Crystal; Space group; Theory; Softest optical mode frequency at q = 0 (negative if unstable) [cm⁻¹]
GaAl4As5; I-4m2; MACE-MPA-0 (machine-learned potential); 66.58